Be-doped m-Hf0.5Zr0.5O2 (P21/c), 3.12 cat% Be, with 1.56% compensating O vacancies, fully relaxed Zr16Hf15BeO63 supercell, one special quasi-random structure
functional: r2SCAN+rVV10
density ρ: 7.724 g cm⁻³
effective phonon frequency of the polar modes: 350 1/cm